[HSE] tetragonal CoCu6Al [P4/mmm], neutral missing Co atom (v_Co), 32-atom supercell (remark: doubtful): net magnetic moment of the simulation cell (spin only) = 1.897 μB